DFT-r2SCAN gives diffusion of Re along the Σ11 (113)[1-10] symmetric tilt GB in fcc Ir (remark: this method missed its lab check) a Re–V pair migration energy along [1-10] (Ir sites) of 1.62 eV and a Re–V pair migration energy along [33-2] (Ir sites) of 3.16 eV.